{"compound": "Si-site Ni at the symmetric tilt grain boundary with (114) boundary plane and [1-10] tilt axis in C11b WSi2", "system": "most stable site, solute coverage of 1 atom per 0.82 nm²", "method": "DFT-r2SCAN", "d_min(Ni-Si) at the Ni solute [angstrom]": 2.20, "d_min(Ni-W) at the Ni solute [angstrom]": 2.59, "QTAIM charge of the Ni solute [e]": -0.68, "atomic magnetic moment of the Ni solute, Hirshfeld partitioning [Bohr magnetons]": 0.00, "Voronoi atomic volume of segregated Ni [Å3]": 12.5}
{"compound": "Ni substituting for Si at the coincidence interface of tetragonal MoSi2(110) with Ti-terminated TiN(111)", "system": "most stable site, one solute atom per 0.71 nm², matched at 4:9 surface cells, rotated by 0.1°, TiN strained by 0.9% and 0.6%", "method": "DFT-r2SCAN", "remark": "an idealized interface, with no sites tried inside the TiN", "d_min(Ni-Si) at the Ni solute [angstrom]": 2.38, "d_min(Ni-Ti) at the Ni solute [angstrom]": 2.53, "d_min(Ni-Mo) at the Ni solute [angstrom]": 2.67, "QTAIM charge of the Ni solute [e]": -0.63, "atomic magnetic moment of the Ni solute, Hirshfeld partitioning [Bohr magnetons]": 0.00, "Voronoi atomic volume of segregated Ni [Å3]": 13.7}